DFT results

gas-phase reaction Al(N(CH3)2)2(iPr-amd) → Al(CH3CH(CH3)NC(CH3)NCHCH3)(N(CH3)2)2 + CH3, iPr-amd: N,N'-diisopropylacetamidinate | ωB97M(2)//PBE0-D3(BJ) (remark: not checked against measurements) | reaction enthalpy at 298 K 332.8 kJ/mol
gas-phase reaction CH3CHO → CH3CO + H | ωB97M(2)//PBE0-D3(BJ) (remark: not checked against measurements) | reaction enthalpy at 298 K 371.6 kJ/mol
the gas-phase silylation MoO2F2 + Si2H6 → MoO2(SiH3)F + SiH3F | PW6B95-D3(BJ)//ωB97X-D3(BJ) (remark: not checked against measurements; a species has a lower, rearranged form) | reaction enthalpy at 298 K -16.4 kJ/mol
gas-phase silylation Pt(CH3)3Cp + SiH4 → Pt(SiH3)(CH3)3 + CpH | PBE0-D3(BJ)//ωB97X-D3(BJ) (remark: not checked against measurements; a species has a lower, rearranged form) | reaction enthalpy at 298 K 67.9 kJ/mol
gas-phase reaction MoO2Br2 + HOSiH2OSiH2OH → MoO(OSiH2OSiH2OH)(OH)Br2, second reactant: a molecular model of a pair of neighbouring silanols; surface modeled: silica | ωB97M-V//ωB97X-D3(BJ) (remark: not checked against measurements; the new group bends back onto the metal, which a surface may not allow) | reaction enthalpy at 298 K -50.7 kJ/mol | Gibbs energy of reaction at 100 °C and 1 bar 27.9 kJ/mol | Gibbs energy of reaction at 200 °C and 1 bar 48.7 kJ/mol | Gibbs energy of reaction at 300 °C and 1 bar 69.3 kJ/mol | Gibbs energy of reaction at 400 °C and 1 bar 89.6 kJ/mol
vapor-phase conversion of IrCl₃ and SiH₃ into IrCl₂ and SiH₃Cl by an abstraction mechanism | CCSD(T)//ωB97X-D3(BJ) (remark: the same calculation in ωB97M-V missed its lab check on transition metals' reaction enthalpies; strong spin-orbit coupling is left out) | reaction enthalpy at 298 K -209.4 kJ/mol
protolytic elimination of CH₄ from AlH(CH₃)₂ + N₂H₄ to form AlH(NH₂NH)(CH₃) in the gas phase | PW6B95-D3(BJ)//ωB97X-D3(BJ) | reaction enthalpy at 298 K -108.5 kJ/mol
the gas-phase reaction CH3CH(CH3)NCH2 → CH3CHNCH2 + CH3 | ωB97M(2)//PBE0-D3(BJ) (remark: not checked against measurements) | reaction enthalpy at 298 K 324.4 kJ/mol
the gas-phase insertion HfCl4 + SiH2 → Hf(SiH2Cl)Cl3 | CCSD(T)//ωB97X-D3(BJ) (remark: the same calculation in ωB97M-V missed its lab check on transition metals' reaction enthalpies; the bond is only partly broken in the product) | reaction enthalpy at 298 K -119.1 kJ/mol
gas-phase reaction PH2(CF3) → PH + CHF3 | ωB97M(2)//PBE0-D3(BJ) (remark: not checked against measurements) | reaction enthalpy at 298 K 182.9 kJ/mol
gas-phase reaction GaCl2(NHiPr) → GaCl2(NH2) + propene | CCSD(T)//PBE0-D3(BJ) (remark: not checked against measurements) | reaction enthalpy at 298 K 67.9 kJ/mol
gas-phase reaction Rh(acac)(cod) + NH3 → Rh(NH2)(cod) + Hacac, acac: acetylacetonato, cod: 1,5-cyclooctadiene | ωB97M(2)//PBE0-D3(BJ) (remark: not checked against measurements) | reaction enthalpy at 298 K 189.9 kJ/mol
gas-phase reaction of RhCl(CO) with SiH₄ giving the oxidative-addition product RhH(SiH₃)Cl(CO) | r²SCAN-D4//ωB97X-D3(BJ) (remark: the same calculation in ωB97M-V missed its lab check on transition metals' reaction enthalpies) | reaction enthalpy at 298 K -206.6 kJ/mol
gas-phase reaction Zn(C2H5)Cl → Zn(C2H5) + Cl | RPBE//PBE0-D3(BJ) (remark: not checked against measurements) | reaction enthalpy at 298 K 415.5 kJ/mol
gas-phase reaction Al(C2H5)2I → Al(C2H5) + CH3CH2I | rev-vdW-DF2//PBE0-D3(BJ) (remark: not checked against measurements) | reaction enthalpy at 298 K 277.4 kJ/mol
gas-phase abstraction Ru(PhEt)(chd) + OH → Ru(cyclo[C(CHCH3)CHCHCHCHCH])(chd) + H2O, PhEt: ethylbenzene, chd: 1,3-cyclohexadiene | r²SCAN-D4//ωB97X-D3(BJ) (remark: the same calculation in ωB97M-V missed its lab check on transition metals' reaction enthalpies) | reaction enthalpy at 298 K -128.2 kJ/mol